Calculated properties

| formula | symmetry | case | theory | remark | surface energy σ [J/m^2] |
|---|---|---|---|---|---|
| InBP2(11-20) surface | #156 | slab thickness = 9.0 Å | PBEsol+D3 | doubtful: it includes the strain energy of another functional's geometry | 0.2 |